Simulation summary

Q: What does HSE06 give for Ag2BiO4 (space group I4_1/a, no. 88)?
A: The calculated band gap is 0.00 eV.

Q: What does PBEsol give for ZrCuGaSe3 (space group Cmcm, no. 63) (remark: doubtful)?
A: The m_e* is 0.49 m_0.